DFT results

crystal  symmetry  case  functional  remark  result  experiment
TlCrO2Cl2  Pmm2, No. 25  ultrathin sheet, layer count 2  hybrid DFT (HSE06)  -  maximum local spin moment 2.927 μB  -
Ru2Zn11In  Pmma, No. 51  intermediate pair  OFR2  doubtful: it includes the strain energy of another functional's geometry  E_int of the pair (< 0 for attraction) -0.075 eV  -
La2Ir  P-3m1, No. 164  (10-10)-oriented surface, thickness t = 10.9 Å  r2SCAN+SOC  -  E_surf 0.9 J m-2  -
Pd3PtZnCd  I4/mmm, No. 139  -  PET-OMat-S (machine-learned potential)  -  Debye temperature (elastic) 255.4 K  -
SrIr2O6  P-31m, No. 162  -  DFT (r2SCAN)  doubtful  mean Ir–neighbor distance (6 nearest neighbors) 1.967 Å  -
MgIrP  Pnma  neutral P vacancy, 24-atom cell  DFT (r2SCAN)  -  density of states within about 0.4 eV of the Fermi energy 0.247 states/eV per atom  -
Mn3Ge  I4/mmm, No. 139  -  DFT (r2SCAN)  -  density of states within about 0.4 eV of the Fermi energy 0.537 states/eV per atom; spin polarization near the Fermi level -28.47 %; maximum local spin moment 3.712 μB  ordered moment = 3.3 μB (D0_22, for Mn, 298 K, composition Mn3.4Ge, site I, alternative solution)
InMnTiS3  Cmcm, No. 63  In_{Ti}⁰ defect, 36-atom simulation cell, with respect to the elemental phases  DFT-PBEsol  not the ground state  defect formation energy 3.9 eV  -